DFT results

When a C atom (in C4H11O2Si; bonded to 3 H and C) of the adsorbed product of the step O-Si(nPr)(OMe)2* + H2O → O-Si(nPr)(OH)(OMe)* + MeOH (earlier: Si(nPr)(OMe)3 binds at O-H and loses OMe as MeOH) on amorphous SiO₂ with 4.1 OH groups/nm² (coverage 0.69 per nm²) is calculated with PBEsol ΔSCF on r²SCAN+rVV10 geometries (remark: its lab check passed, but had no case like this; one small patch, and a learned potential made the glass; the surface is metastable, as it has a lower form; the product may have lower forms), the C 1s BE (vs. E_vac of the adsorbate-free surface, one-point calibration to experiment) is 289.76 eV.

When Cu (copper) in Fm3̄m, cubic (in compression along [111], other stresses relaxed) is calculated with r2SCAN meta-GGA (remark: past the first instability in r2SCAN), the Cu–Cu distance for the most elongated neighbor pair under 14% compressive strain is 2.705 Å, the Cu–Cu distance for the most elongated neighbor pair under 16% compressive strain is 2.752 Å, the Cu–Cu distance for the most elongated neighbor pair under 18% compressive strain is 2.805 Å and the Cu–Cu distance for the most elongated neighbor pair under 20% compressive strain is 2.865 Å.

When one impact of a neutral 4 eV Xe atom on bare Pt(111) (incident at 45° from the normal, on a line that passes 0.70 Å from Pt at the top and 1.57 Å from Pt at the top, slab at 0 K, depths below the host's highest atom, negative above it) is calculated with r²SCAN molecular dynamics (remark: one trajectory, not a mean), the net potential-energy increase ΔEp after 1.3 fs is -0.06 eV, the net potential-energy increase ΔEp after 27.2 fs is -0.10 eV, the net potential-energy increase ΔEp after 53.7 fs is -0.12 eV, the net potential-energy increase ΔEp after 80.2 fs is -0.01 eV, the net potential-energy increase ΔEp after 107.5 fs is 0.44 eV and the net potential-energy increase ΔEp after 137.1 fs is 1.27 eV.

When anatase-phase TiO₂ with 1 N substituted for O and 1 H inserted interstitially in a cell of 16 formula units (lowest arrangement found, stress-free, space group Pm) is calculated with r²SCAN+rVV10 (remark: not checked against measurements), the mean bond distance around Ti is 1.948 Å, the effective coordination number of Ti is 5.9, the mean bond distance around H is 1.026 Å and the effective coordination number of H is 1.

When wurtzite AlN co-doped with Ca (16.7% of cation sites) and Si (16.7% of cation sites) ((0001) film at +1% biaxial strain, one quasi-random Al32Ca8Si8N48 cell) is calculated with DFT (PBEsol) (remark: the same calculation in r2SCAN+rVV10 missed its lab check), the basal-plane high-frequency permittivity ε∞,11, 3 ∥ c is 4.92 and the ε∞,∥ is 5.04.

We ran r²SCAN ΔSCF on r²SCAN+rVV10 geometries on a Hf atom (in Cl3Hf; bonded to 3 Cl, and to 2 O of the surface) of the adsorbed product of the step HfCl4 → HfCl3* + Cl* on Cu₂O(111) (clean surface) (coverage 0.81 per nm²) (remark: its lab check passed, but had no case like this; another termination may be more stable; the surface is metastable, as it has a lower form; its calibration, in a metal, may not carry over; the product may have lower forms; less sure, as electrons probably drifted into a level that the hole pulls down; less sure for a transition metal in a compound) and found that its Hf 4f7/2 BE (vs. E_vac of the adsorbate-free surface, one-point calibration to experiment) is 21.47 eV.

When LuCd2 in P6/mmm (r2SCAN structure) is calculated with LAK (remark: the lattice has imaginary phonons at 295 K in one or more functionals), the average carrier speed at the Fermi level is 8.01 ×10⁵ m/s.

We ran a collision-limit estimate on ωB97M(2)//PBE0-D3(BJ) on the gas-phase reaction BiI → Bi + I (remark: not checked against measurements; spin-orbit coupling is treated only roughly) and found that its log10 of an upper bound on the high-pressure rate constant in s⁻¹ at 200 °C is -7.1, its log10 of an upper bound on the high-pressure rate constant in s⁻¹ at 300 °C is -3.4 and its log10 of an upper bound on the high-pressure rate constant in s⁻¹ at 400 °C is -0.7.

When a SnS₂ bilayer with antiparallel layers shifting laterally from AbC AcB to AbC BaC stacking order (under a vertical pressure of 8 GPa, sites lettered from the bottom, anions in capitals) is calculated with DFT-LDA (remark: not checked against measurements), the fixed lattice constant (a = a_monolayer) is 3.619 Å, the electrostatic potential step change (top − bottom, in vacuum) is -224.5 mV, the switchable P_2D (half the absolute change in vertical dipole per area) is 0.994 pC/m, the energy barrier to lateral sliding of the layers is 96.27 meV per unit cell, the sliding energy barrier per unit area is 8.487 meV/Å² and the max. interlayer shear stress is 2013 MPa.

When the aqueous conversion of [WO2(C2H4O2)2(OH)2] (distorted octahedral, singlet, ligand bound by 2 carboxyl O, protonated at carboxyl O ×2) to [WO(C2H3O2)(C2H4O2)(OH)3] (octahedral, singlet, ligand bound by 2 carboxyl O, protonated at carboxyl O) (balanced by liquid water; ligand, in any protonation state: acetate) is calculated with r²SCAN-D4/SMD//B3LYP-D4 with no outer waters (remark: not checked against measurements), the standard Gibbs energy change at 25 °C is 5.2 kJ/mol.

When the gas-phase dissociative ionization e⁻ + Ta(allyl)Cl4 → TaCl4 + allyl⁺ + 2 e⁻ is calculated with B2GP-PLYP-D3(BJ)//ωB97X-D3(BJ) (remark: not checked against measurements), the 0 K thermochemical limit for the reaction is 10.05 eV.

We ran detailed balance with unit sticking on rev-vdW-DF2 on SiF₃CH₃/Mo₃Si(110) (Si-terminated) (remark: this method missed its lab check on binding energies) and found that its log10 of the desorption rate constant in s⁻¹ at 200 °C is 12.7, its log10 of the desorption rate constant in s⁻¹ at 300 °C is 13.1 and its log10 of the desorption rate constant in s⁻¹ at 400 °C is 13.3.

We ran PBE0-D3(BJ) on the gas-phase reaction GeMe3(NHiPr) → GeMe3(NH2) + propene (remark: not checked against measurements) and found that its enthalpy of activation at 298 K (one step) is 260.1 kJ/mol and its ΔS^‡ for one step at 298 K, 1 bar is -3 J/(mol K).

We ran DFT (PBEsol) on Rh (metallic rhodium) in Fm3̄m, cubic (in tension along [210], other stresses relaxed) (remark: not checked against measurements) and found that its ε_eng at peak tensile stress is 10 %.

We ran HISS on V_O defect in the interface region of a-Al₂O₃ on a-InGaZn₄O₇ (1.4 Å into the amorphous InGaZn4O7 from interface 2, at a site bonded to 2 In + 2 Zn) (remark: one site in one model; not converged with the cell's size; a lower structure may be missing; the same calculation in HSE06 missed its lab check) and found that its effective U for charge state +1 is -0.75 eV.

We ran CCSD(T)//PBE0-D3(BJ) on the gas-phase reaction Zn(NEtMe)2 + HF → ZnF(NEtMe) + HNEtMe (remark: not checked against measurements) and found that its ΔH_298K for the reaction is -40.5 kJ/mol.

When an O atom (bonded to 2 Ga and 1 Zn; 3.16 Å from the defect) at an O vacancy holding two H (charge +2; as one H on metal and a hydroxyl; the missing O was bonded to 2 In and 2 Zn; nearest metals In at 1.9 Å, In at 2.1 Å, Zn at 2.4 Å, Zn at 3.1 Å and Ga at 3.6 Å) in underdense amorphous InGaZnO₄ of density 5.53 g/cm³ is calculated with r2SCAN meta-GGA (remark: not checked against measurements; a learned potential made the glass; without the cell's charged background, about 0.2 eV higher per unit of positive charge; with the core hole its sign may differ), the initial-state ΔBE(O 1s) vs. the O mean in the defect-free film is 0.12 eV and the initial-state chemical shift of the O 1s XPS binding energy from the same atom's defect-free value is 0.01 eV.

When SiMeCl3 adsorbed on bare NiSi(010), in the setting Pnma, whose b is the shortest axis (coverage 0.89 per nm², intact) is calculated with r²SCAN+rVV10 (remark: not checked against measurements; the thin slab distorts; the surface is metastable, as it has a lower form; at best metastable, as a reacted form is lower in r2SCAN+rVV10), the energy of adsorption, negative when adsorption is favorable is -1.38 eV.

When interstitial H at the coincidence interface of Si-terminated CoSi2(111) with Si-terminated 3C-SiC(111) (one solute atom per 1.10 nm², matched at 9:13 surface cells, rotated by 13.9°, SiC strained by 1.5% and 1.5%) is calculated with DFT (PBEsol) (remark: not checked against measurements; an idealized interface, with no sites tried inside the SiC), the E_seg,min (bulk interstitial reference in CoSi₂, negative = bound) is -0.82 eV.

We ran r²SCAN+rVV10 on the etch step CHF3(g) → CHF2 (on 1 Ge) + F (on 1 Ge) (CHF3 breaking its C-F bond) on bare Ge(100), with buckled dimers (p(2×2)) (1.28 nm² cell) (remark: not checked against measurements) and found that its ΔE‡ relative to the adsorbed state is 0.98 eV, its ΔETS (relative to the separated reactants) is 0.72 eV, its activation barrier in the reverse direction is 2.04 eV and its effective barrier, defined as the largest rise from any state to a later state is 0.98 eV.

We ran HSE06 on r²SCAN+rVV10 geometries on the (213̄0)-plane 180° domain wall of wz-ZnS (an IDB* with a kink every 2½ cells, whose step moves those kinks, at -4% biaxial strain across the polar axis) (remark: not checked against measurements) and found that its domain wall formation energy (DWE) is 210.6 mJ/m² and its energy barrier for domain-wall motion by one step, per unit area is 113.4 mJ/m².

We ran HSE06 hybrid DFT on O vacancy in amorphous In–Ga–Zn–O with a cation ratio In:Ga:Zn of 4:2:3 (Fermi level at the conduction band minimum, against ½O2) (remark: a learned potential made the glass; not checked against measurements) and found that its inter-sample standard deviation of the defect formation energy at its most stable site, charge +2 is 0.12 eV and its inter-sample standard deviation of the defect formation energy at its most stable site, charge 0 is 0.23 eV.

We ran r2SCAN meta-GGA on a Ga atom (bonded to 5 O; 3.34 Å from the defect) at an O vacancy holding one H (charge +1; as H on metal; the missing O was bonded to 1 In and 2 Ga; nearest metals Ga at 1.9 Å, In at 2.5 Å, Ga at 2.9 Å, Ga at 2.9 Å and Ga at 3.3 Å) in a-InGaZnO (In:Ga:Zn = 1:4:1) (remark: not checked against measurements; a learned potential made the glass; without the cell's charged background, about 0.2 eV higher per unit of positive charge; with the core hole its sign may differ) and found that its initial-state ΔBE(Ga 1s) vs. the Ga mean in the defect-free film is -0.18 eV and its initial-state chemical shift of the Ga 1s XPS binding energy from the same atom's defect-free value is 0.24 eV.

When an interstitial N atom in m-zirconium oxide (charge -2, spin 1/2, about C1 symmetry, nucleus: O with 4 Zr at 2.14 to 2.28 Å, 2.89 Å from the atom with the most spin) is calculated with HSE06 hybrid DFT (remark: this charge is never the stable one), the isotropic part of the ¹⁷O hyperfine tensor is -4.29 MHz, the anisotropic part b of the ¹⁷O hyperfine interaction (A∥ = a_iso + 2b) is -1.62 MHz, the ¹⁷O quadrupolar coupling constant CQ is -0.70 MHz, the quadrupole asymmetry parameter is 0.33, the site spin magnetisation (Voronoi-cell integration) is 0.008 electrons and the net s-electron spin within the atom's projector augmented-wave sphere is 0.001 electrons.

When an O atom (bonded to 1 In and 2 Ga; 3.91 Å from the defect) at an O vacancy holding one H (charge -1; as H on metal; the missing O was bonded to 1 In and 2 Ga; nearest metals Ga at 1.8 Å, Ga at 1.8 Å, In at 2.1 Å, Ga at 3.6 Å and Ga at 3.6 Å) in a-InGaZnO (In:Ga:Zn = 2:3:1) is calculated with r2SCAN meta-GGA (remark: not checked against measurements; a learned potential made the glass; it may ionize in a larger cell; metals trap two of the electrons, and in HSE06 such forms are almost never as stable as charge +1; without the cell's charged background, about 0.2 eV higher per unit of positive charge; with the core hole its sign may differ), the initial-state ΔBE(O 1s) vs. the O mean in the defect-free film is -0.50 eV and the initial-state chemical shift of the O 1s XPS binding energy from the same atom's defect-free value is -0.02 eV.

When solid Hf(C9H27Si4)(NMe2)3 (C9H27Si4 has SMILES C[Si](C)(C)[Si-]([Si](C)(C)C)[Si](C)(C)C) (molecular crystal, space group R3c, 2 formula units per primitive cell) is calculated with rev-vdW-DF2 (remark: this method missed its lab check on differences between like compounds), the ZPE(gas) − ZPE(crystal) is -3.1 kJ/mol.

When the gas-phase reaction AlBrCl2 → AlBrCl + Cl is calculated with a collision-limit estimate on CCSD(T)//PBE0-D3(BJ) with Lindemann falloff (remark: not checked against measurements), the log10(k_max / s⁻¹) at 300 °C in 100 Pa N₂, with k_max an upper bound on the rate constant is -29.3.

We ran ωB97M-V//ωB97X-D3(BJ) on the protonolysis reaction Rh(CH₂CHCH₂)₃(g) + H₂O₂(g) → Rh(CH₂CHCH₂)₂(OOH)(g) + CH₃CHCH₂(g) and found that its Eckart tunneling coefficient of the highest-lying transition state at 100 °C is 2.4, its Eckart tunneling coefficient of the highest-lying transition state at 200 °C is 1.8, its Eckart tunneling coefficient of the highest-lying transition state at 300 °C is 1.5 and its Eckart tunneling coefficient of the highest-lying transition state at 400 °C is 1.4.

When Ru impurity in HfN (hafnium mononitride) in Fm3̄m, cubic (rich limits set by the pure elements or spontaneous vacancies, ignoring other compounds) is calculated with r2SCAN meta-GGA (remark: not checked against measurements; this route is in doubt), the equilibrium Ea for interstitial diffusion from the ground-state site, Hf-rich is 5.85 eV and the equilibrium Ea for interstitial diffusion from the ground-state site, N-rich is 6.74 eV.

We ran HSE06 hybrid DFT on Y on Hf's site in a stack of monoclinic HfO₂(010) between TiN(001) electrodes (2.8 Å from the electrode's outer plane at interface 1, at a site bonded to 7 O, 9.4×10¹³ per cm²) (remark: one site in one model) and found that its number of electrons the electrode gains from the defect, from Bader analysis is -0.43 and its net Bader charge of the Y atom is 2.27 e.

We ran r²SCAN+rVV10 on the reaction [C4H9O3P]H* + Hf(NMe2)4 → [C4H9O3P]Hf(NMe2)3* + HNMe2 (Hf(NMe2)4 = tetrakis(dimethylamido)hafnium) at a full inhibitor layer of butylphosphonic acid (bound by BuPO3H2 → PC4H10O3* + ½ H2; 5.6 per nm²) on clean (100)-oriented TiN surface (1.78 nm² cell) (remark: not checked against measurements; from a constrained structure, not a true saddle) and found that its saddle-point energy relative to the isolated reactants is 5.96 eV.

We ran r2SCAN meta-GGA on wurtzite AlN co-doped with Mg (8.33% of cation sites) and Hf (8.33% of cation sites) (stress-free, one quasi-random Al40Mg4Hf4N48 cell) (remark: the same calculation in r2SCAN+rVV10 missed its lab check) and found that its basal-plane high-frequency permittivity ε∞,11, 3 ∥ c is 4.47 and its ε∞,∥ is 4.72.